Computed values

the Au (100)/MgTe₂O₅ (010) interface was studied in r²SCAN+rVV10 (remark: this method failed a lab check: work of separation), where its work of separation equals 0.619 J m-2.
the Ba₄As₂O (101)/LiC (101) interface, coincidence cell 3 was studied in r²SCAN+rVV10, where its work of separation equals 0.505 J m-2, its shortest interfacial contact distance equals 1.83 Å and its interface dipole potential equals -0.248 eV.